compound	system	method	remark	final-state component of the F 1s CLS (vs. F_O with q = +1) [eV]
hexagonal germanium dioxide	F replacing O paired with a missing Ge atom, charge -3, atom: F with 1 Ge at 1.72 Å, part of the defect	r2SCAN ΔSCF	such values missed their lab check, which had only other elements	0.32